{"compound": "α-cristobalite SiO2(101) surface with 4.9 single silanol groups per nm²", "system": "band of the Si-O stretch of OH bonded to Hf and Si (mixed with the motion of the slab's own bonds; one mode per cell) at the reacting site before the step O-HfCl3* + N2H4 → O-HfCl2(NHNH2)* + HCl (earlier: HfCl4 binds at O-H and loses Cl as HCl), supercell cross-section 1.6 nm²", "method": "rev-vdW-DF2", "average length of the stretching bonds [Å]": 1.688}